{"formula": "BaFe₂Nb₂O₉", "sg": "Fmm2, No. 42", "xc": "r2SCAN+U", "nearest neighbours (Fe–O) [Å]": 1.79, "nearest neighbours (Nb–O) [Å]": 1.89, "nearest neighbours (Ba–O) [Å]": 2.76}
{"formula": "RaCaMgBi2", "sg": "Cmc21", "xc": "r2SCAN+rVV10", "nearest neighbours (Mg–Bi) [Å]": 2.90, "nearest neighbours (Ca–Bi) [Å]": 3.25, "nearest neighbours (Ra–Bi) [Å]": 3.66}
{"formula": "Ca₂NiPdN", "sg": "P4/mmm, No. 123", "xc": "r²SCAN", "nearest neighbours (Ni–N) [Å]": 1.76, "nearest neighbours (Ca–N) [Å]": 2.49, "nearest neighbours (Ca–Pd) [Å]": 3.05}
{"formula": "KGdTa₂O₇", "sg": "P4/mmm, No. 123", "xc": "r²SCAN", "nearest neighbours (Ta–O) [Å]": 1.79, "nearest neighbours (Gd–O) [Å]": 2.61, "nearest neighbours (K–O) [Å]": 3.10}
{"formula": "TaNbMo₆", "sg": "P4/mmm, No. 123", "xc": "r²SCAN", "nearest neighbours (Mo–Mo) [Å]": 2.75, "nearest neighbours (Nb–Mo) [Å]": 2.75, "nearest neighbours (Ta–Mo) [Å]": 2.76}
{"formula": "Rb₉Au₃O₂", "sg": "P-3m1, No. 164", "xc": "r²SCAN", "nearest neighbours (Rb–O) [Å]": 2.60, "nearest neighbours (Rb–Au) [Å]": 3.86}
{"formula": "Cu₂InSeS₂", "sg": "Cc, No. 9", "xc": "r²SCAN", "nearest neighbours (Cu–S) [Å]": 2.25, "nearest neighbours (Cu–Se) [Å]": 2.38, "nearest neighbours (In–S) [Å]": 2.47}
{"formula": "Ca6AgAu3", "sg": "P21/m", "xc": "r²SCAN", "nearest neighbours (Ca–Au) [Å]": 2.94, "nearest neighbours (Ag–Au) [Å]": 3.02}
{"formula": "CaHf₂Ni₉", "sg": "R-3m, No. 166", "xc": "r²SCAN", "nearest neighbours (Ni–Ni) [Å]": 2.37, "nearest neighbours (Hf–Ni) [Å]": 2.74, "nearest neighbours (Ca–Ni) [Å]": 2.80}
{"formula": "CuNiCo₄Se₈", "sg": "F-43m, No. 216", "xc": "r²SCAN", "nearest neighbours (Ni–Se) [Å]": 2.30, "nearest neighbours (Cu–Se) [Å]": 2.34, "nearest neighbours (Co–Se) [Å]": 2.36}
{"formula": "Zr₈O₃N₂", "sg": "C2/m, No. 12", "xc": "r²SCAN", "nearest neighbours (Zr–N) [Å]": 2.21, "nearest neighbours (Zr–O) [Å]": 2.28}
{"formula": "Fe₃Ir", "sg": "P4/mmm, No. 123", "xc": "r²SCAN", "nearest neighbours (Fe–Fe) [Å]": 2.55, "nearest neighbours (Fe–Ir) [Å]": 2.55}